Simulation summary

Formula  Space group  Case  Functional  Remark  Electron work function [eV]
Cu3InSe4(1 0 0) surface  I-42m, no. 121  8.4 Å thin film  r2SCAN meta-GGA  -  5.17
ScRuNiZn(1 1 0) surface  F-43m, no. 216  8.6 Å thin film  HSE06 hybrid DFT  -  3.81
YPdBi2(1 0 0) surface  P4/nmm, no. 129  9.2 Å thin film  vdW-DF3-opt2  -  4.05
Nb6Mo5Mn  Immm  (001) surface, 20.2 Å film  r2SCAN meta-GGA  -  4.54
Y6RuRh5  Cmmm  (010) surface, 7.2 Å film  GGA-PBEsol  -  3.85
MgCoO3(0001) surface  R-3, no. 148  9.0 Å thin film  WC  -  6.80
TiVO4(1 0 0) surface  Pmma, no. 51  7.6 Å thin film  HSE06 hybrid DFT  -  5.55
Au4Si(1 1 0) surface  I-42m, no. 121  4.0 Å thin film  GGA-PBEsol  doubtful  4.79
CaLaS2  -  thin (110)-oriented layer, parent-cubic {100} orientation, thickness of about 12 Å, with replacement of the outermost calcium by magnesium  HSEsol  -  2.45
Au2Al(1 1 0) surface  Fm-3m, no. 225  17.0 Å thin film  DFT-LDA  -  4.93
iron arsenide  -  thin (001)-oriented layer, approximately 9 Å thick, with P on the outermost As sites  r2SCAN meta-GGA  doubtful  4.93
CoAl  P3m1  (11-20) surface, 8.0 Å film  r2SCAN+rVV10  -  4.24